First-principles data

1. an isolated pair of neutral He and Sn atoms, lowest electronic state found, positive if the Sn end is positive: scalar-relativistic r2SCAN dipole at 1.4 Å internuclear separation -1.69 D, dipole at 1.5 Å internuclear separation -1.51 D, dipole at 1.6 Å internuclear separation -1.34 D, dipole at 1.8 Å internuclear separation -1.03 D, dipole at 2 Å internuclear separation -0.76 D, dipole at 2.2 Å internuclear separation -0.54 D